Simulation summary

With detailed balance with unit sticking on r2SCAN+rVV10//rev-vdW-DF2, we obtain for SiI(CH3)3 adsorbed on Mo(110) (remark: the same calculation in rev-vdW-DF2 missed its lab check on binding energies) a log10(k<sub>des</sub>/s⁻¹) at 200 °C of 3.4, a log10(k<sub>des</sub>/s⁻¹) at 300 °C of 5.5 and a log10(k<sub>des</sub>/s⁻¹) at 400 °C of 7.0.

Calculations on CH3NCH2 adsorbed on Mo/Si-terminated tetragonal MoSi2(110) with detailed balance with unit sticking on r2SCAN+rVV10//rev-vdW-DF2 (remark: the same calculation in rev-vdW-DF2 missed its lab check on binding energies) yield a log10(k<sub>des</sub>/s⁻¹) at 200 °C of -6.2, a log10(k<sub>des</sub>/s⁻¹) at 300 °C of -1.9 and a log10(k<sub>des</sub>/s⁻¹) at 400 °C of 1.0.

With detailed balance with unit sticking on RPBE//rev-vdW-DF2, we obtain for NHNH/Ru(0001) (remark: the same calculation in rev-vdW-DF2 missed its lab check on binding energies) a log10(k<sub>des</sub>/s⁻¹) at 200 °C of 0.7, a log10(k<sub>des</sub>/s⁻¹) at 300 °C of 3.6 and a log10(k<sub>des</sub>/s⁻¹) at 400 °C of 5.6.

Calculations on adsorbed HCN on Si-terminated C54-TiSi<sub>2</sub>(111) with detailed balance with unit sticking on RPBE//rev-vdW-DF2 (remark: the same calculation in rev-vdW-DF2 missed its lab check on binding energies) yield a log10(k<sub>des</sub>/s⁻¹) at 200 °C of 9.9, a log10(k<sub>des</sub>/s⁻¹) at 300 °C of 11.2 and a log10(k<sub>des</sub>/s⁻¹) at 400 °C of 12.1.